{"compound": "Li3LaSb2", "space_group": "P-3m1", "method": "r²SCAN", "electron density-of-states effective mass [m_e]": 0.92, "effective density of states in the conduction band at room temperature [cm^-3]": 2.2e+19, "energy of the next conduction band above the lowest one [eV]": 1.17, "hole eff. mass [m_e]": 0.41, "effective hole mass for density of states calculations [m_e]": 0.96, "effective density of states in the valence band at room temperature [cm^-3]": 2.4e+19}
{"compound": "barium indium arsenide (Ba2In2As3)", "space_group": "C2/m", "method": "r2SCAN+rVV10", "mean energy of the filled arsenic 4s states measured from the Fermi level [eV]": -10.49, "electron occupation of the 4p subshell per arsenic atom": 4.2, "mean energy of the filled arsenic 4p states measured from the Fermi level [eV]": -2.50}